the Si-N cleavage reaction in silicon nitride wet etching by aqueous HF2⁻ (model cluster Si(NH2)F2-NH2) (extra explicit waters: 3, etchant: 1 M, mechanism: associative) was studied in ωB97M-V/SMD//B3LYP-D4 (remark: this method missed its lab check), where its Eel(reactant complex) − Eel(separated reactants) equals -29.2 kJ mol⁻¹, its Eel(TS1, Si-F formation) − Eel(separated reactants) equals -19.6 kJ mol⁻¹, its electronic energy of INT1 (adduct) relative to the isolated reactants equals -72.4 kJ mol⁻¹, its Eel(TS2, 2 H transfers) − Eel(separated reactants) equals -48.8 kJ mol⁻¹, its electronic energy of the second intermediate (adduct) relative to the isolated reactants equals -111.8 kJ mol⁻¹ and its electronic energy change from the separated reactants to the third transition state, in which a new Si–F bond is formed equals -74.1 kJ mol⁻¹. the aqueous oxidation of the Si-Ge bond of Si(OSiH3)2(GeH3)-GeH3 (a cluster model of SiGe under its native oxide) by HO2⁻ (3 further explicit waters, etchant at 1 mol/L, multistep oxidation) was studied in ωB97M-V/SMD//B3LYP-D4 (remark: this method missed its lab check), where its Eel(reactant complex) − Eel(separated reactants) equals -32.7 kJ mol⁻¹, its electronic energy change on forming the intermediate adduct from the isolated reactants equals -82.2 kJ mol⁻¹, its electronic energy of the second transition state relative to the separated reactants (Ge-O forms, Si-Ge breaks and O-O breaks) equals -56.4 kJ/mol and its electronic energy of the product complex relative to the isolated reactants equals -539.3 kJ mol⁻¹.